DFT results

PET-OMAD-S (machine-learned potential) run on ScAu5 (P-62m) finished: Hill-averaged shear modulus G_H = 39.90 GPa, E_VRH = 109.7 GPa, elastic stiffness c11 = 212.2 GPa, elastic stiffness c12 = 133.4 GPa, elastic stiffness c13 = 105.2 GPa, elastic stiffness c33 = 202.5 GPa
MACE-MPA-0 (machine-learned potential) run on Co2Ti2ZrSi3 (No. 63) finished: Hill-averaged shear modulus G_H = 84.29 GPa, E_VRH = 216.4 GPa, highest phonon frequency at q = 0 for the cell used in the calculation = 455.4 cm-1, ΔE_mix vs. Cmcm Zr3Co2Si3 and Cmcm Ti3Co2Si3 = 9.709 meV/atom, polycrystalline Poisson's ratio ν (Hill average) = 0.284, longitudinal sound speed in the polycrystalline material = 7.024 km/s
SevenNet-l3i5 (machine-learned potential) run on MgLaPd2Ge2 (P-3m1) finished: Hill-averaged shear modulus G_H = 23.51 GPa, E_VRH = 64.82 GPa, elastic stiffness c11 = 147.0 GPa, elastic stiffness c12 = 79.24 GPa, elastic stiffness c13 = 60.53 GPa, elastic stiffness c33 = 117.8 GPa
MACE-MPA-0 (machine-learned potential) run on Zn5FeSc6 (No. 71) finished: Hill-averaged shear modulus G_H = 40.11 GPa, E_VRH = 100.3 GPa, polycrystalline Poisson's ratio ν (Hill average) = 0.250, longitudinal sound speed in the polycrystalline material = 4.909 km/s, shear sound speed (polycrystalline) = 2.834 km/s, Debye temperature Θ_D from the average sound velocity = 356.9 K
LDA run on PbAt2 (No. 36) finished: Hill-averaged shear modulus G_H = 8.01 GPa, E_VRH = 20.83 GPa, polycrystalline Poisson's ratio ν (Hill average) = 0.300
PET-OMAD-S (machine-learned potential) run on NbZrCN (No. 156) finished: Hill-averaged shear modulus G_H = 138.0 GPa, E_VRH = 348.7 GPa, elastic stiffness c11 = 443.8 GPa, elastic stiffness c12 = 167.5 GPa, elastic stiffness c13 = 129.2 GPa, elastic stiffness c33 = 472.9 GPa
MACE-MPA-0 (machine-learned potential) run on Pd4Si (No. 43) finished: Hill-averaged shear modulus G_H = 28.79 GPa, E_VRH = 80.30 GPa, polycrystalline Poisson's ratio ν (Hill average) = 0.395 [expt.: Pd4Si (amorphous): shear modulus 35 GPa, Young's modulus 87.9 GPa (298 K, pulse-echo), Poisson's ratio 0.416 (293 K)]
PET-OMat-S (machine-learned potential) run on V7NbB8 (No. 5) finished: Hill-averaged shear modulus G_H = 216.5 GPa, E_VRH = 509.1 GPa, highest phonon frequency at q = 0 for the cell used in the calculation = 750.1 cm-1, ΔE_mix vs. I41/amd VB and I41/amd NbB = 33.22 meV/atom, polycrystalline Poisson's ratio ν (Hill average) = 0.176, longitudinal sound speed in the polycrystalline material = 9.674 km/s
MACE-MPA-0 (machine-learned potential) run on Al8Rh2Eu2Si3Ge (No. 107) finished: Hill-averaged shear modulus G_H = 46.90 GPa, E_VRH = 118.2 GPa, highest phonon frequency at q = 0 for the cell used in the calculation = 452.5 cm-1, ΔE_mix vs. P4/mmm EuRhAl4Si2 and P4/mmm EuRhAl4Ge2 = 3.426 meV/atom, polycrystalline Poisson's ratio ν (Hill average) = 0.261, longitudinal sound speed in the polycrystalline material = 5.368 km/s
PET-MAD-S 1.6 (machine-learned potential) run on SnIrTe4 (No. 12) finished: Hill-averaged shear modulus G_H = 18.53 GPa, E_VRH = 48.46 GPa, polycrystalline Poisson's ratio ν (Hill average) = 0.308, longitudinal sound speed in the polycrystalline material = 2.877 km/s, shear sound speed (polycrystalline) = 1.517 km/s, Debye temperature Θ_D from the average sound velocity = 165.8 K
PBEsol run on Cu3CaO4 (No. 65) (remark: doubtful) finished: Hill-averaged shear modulus G_H = 42.16 GPa, E_VRH = 111.8 GPa, polycrystalline Poisson's ratio ν (Hill average) = 0.326
PBEsol+D3 run on Mg2STe (No. 122) finished: Hill-averaged shear modulus G_H = 12.73 GPa, E_VRH = 35.00 GPa, elastic stiffness c11 = 55.89 GPa, elastic stiffness c12 = 42.29 GPa, elastic stiffness c13 = 42.07 GPa, elastic stiffness c33 = 55.99 GPa
PBEsol run on Nb4CrFeB4 (P4/m) finished: Hill-averaged shear modulus G_H = 184.2 GPa, E_VRH = 450.1 GPa, polycrystalline Poisson's ratio ν (Hill average) = 0.222, longitudinal sound speed in the polycrystalline material = 8.137 km/s, shear sound speed (polycrystalline) = 4.865 km/s, Debye temperature Θ_D from the average sound velocity = 717.4 K
MACE-MPA-0 (machine-learned potential) run on Rh3Si (No. 140) finished: Hill-averaged shear modulus G_H = 84.85 GPa, E_VRH = 226.8 GPa, elastic stiffness c11 = 325.8 GPa, elastic stiffness c12 = 154.5 GPa, elastic stiffness c13 = 191.2 GPa, elastic stiffness c33 = 364.1 GPa
SevenNet-l3i5 (machine-learned potential) run on Ni5Co3 (No. 10) finished: Hill-averaged shear modulus G_H = 103.2 GPa, E_VRH = 266.8 GPa, polycrystalline Poisson's ratio ν (Hill average) = 0.293, longitudinal sound speed in the polycrystalline material = 6.227 km/s, shear sound speed (polycrystalline) = 3.371 km/s, Debye temperature Θ_D from the average sound velocity = 507.5 K
PET-OMAD-S (machine-learned potential) run on GaCaI3 (No. 12) finished: Hill-averaged shear modulus G_H = 6.41 GPa, E_VRH = 15.93 GPa, polycrystalline Poisson's ratio ν (Hill average) = 0.243, longitudinal sound speed in the polycrystalline material = 2.129 km/s, shear sound speed (polycrystalline) = 1.240 km/s, Debye temperature Θ_D from the average sound velocity = 120.7 K
SOGGA run on Pt4Ag2Se3S3 (P3m1) finished: Hill-averaged shear modulus G_H = 24.16 GPa, E_VRH = 65.36 GPa, highest phonon frequency at q = 0 for the cell used in the calculation = 343.4 cm-1, ΔE_mix vs. P-3m1 Pt2AgSe3 and P-3m1 Pt2AgS3 = 7.752 meV/atom, polycrystalline Poisson's ratio ν (Hill average) = 0.353, longitudinal sound speed in the polycrystalline material = 3.274 km/s
PET-OMAD-S (machine-learned potential) run on ScZr2Al3 (Imma) finished: Hill-averaged shear modulus G_H = 48.87 GPa, E_VRH = 124.6 GPa, polycrystalline Poisson's ratio ν (Hill average) = 0.275, longitudinal sound speed in the polycrystalline material = 5.881 km/s, shear sound speed (polycrystalline) = 3.279 km/s, Debye temperature Θ_D from the average sound velocity = 409.0 K
PET-OMAD-S (machine-learned potential) run on Ag3ScCa2 (No. 123) finished: Hill-averaged shear modulus G_H = 23.61 GPa, E_VRH = 61.30 GPa, elastic stiffness c11 = 72.37 GPa, elastic stiffness c12 = 42.58 GPa, elastic stiffness c13 = 37.01 GPa, elastic stiffness c33 = 77.69 GPa
PET-OMat-S (machine-learned potential) run on Ti5Sb3 (No. 140) finished: Hill-averaged shear modulus G_H = 48.63 GPa, E_VRH = 127.6 GPa, elastic stiffness c11 = 211.8 GPa, elastic stiffness c12 = 92.49 GPa, elastic stiffness c13 = 60.58 GPa, elastic stiffness c33 = 178.9 GPa
PET-OMAD-S (machine-learned potential) run on LiSn3BiTe5 (R3m) finished: Hill-averaged shear modulus G_H = 16.85 GPa, E_VRH = 43.20 GPa, elastic stiffness c11 = 56.48 GPa, elastic stiffness c12 = 19.93 GPa, elastic stiffness c13 = 25.69 GPa, elastic stiffness c33 = 42.99 GPa
MACE-MPA-0 (machine-learned potential) run on In2Ag2GeO6 (No. 12) finished: Hill-averaged shear modulus G_H = 28.83 GPa, E_VRH = 77.41 GPa, polycrystalline Poisson's ratio ν (Hill average) = 0.342, longitudinal sound speed in the polycrystalline material = 4.496 km/s, shear sound speed (polycrystalline) = 2.201 km/s, Debye temperature Θ_D from the average sound velocity = 294.7 K
SevenNet-0 (machine-learned potential) run on Cu4Ce4O4Te3S (No. 107) finished: Hill-averaged shear modulus G_H = 25.53 GPa, E_VRH = 68.30 GPa, highest phonon frequency at q = 0 for the cell used in the calculation = 378.9 cm-1, ΔE_mix vs. P4/nmm CeCuOTe and P4/nmm CeCuOS = 3.437 meV/atom, polycrystalline Poisson's ratio ν (Hill average) = 0.338, longitudinal sound speed in the polycrystalline material = 3.810 km/s
SevenNet-l3i5 (machine-learned potential) run on SnGe3Se3Te (No. 160) finished: Hill-averaged shear modulus G_H = 15.49 GPa, E_VRH = 40.61 GPa, elastic stiffness c11 = 75.47 GPa, elastic stiffness c12 = 27.48 GPa, elastic stiffness c13 = 27.23 GPa, elastic stiffness c33 = 34.20 GPa